Computed values

| Compound | Space group | System | Theory | Strain-induced change in total energy [meV atom⁻¹] | Average in-plane stress (tensile positive) [GPa] |
|---|---|---|---|---|---|
| In3GaSe3S | Cm, no. 8 | -1% equibiaxial strain in (100) | MACE-MPA-0+D3(BJ) (machine-learned potential) | 1.788 | -1.042 |